Simulation summary

orthorhombic Ta2Si (ditantalum silicide) in Pnma, (100) slab, d_slab = 13.4 Å by DFT (r2SCAN) => surface energy γ 3.41 J/m^2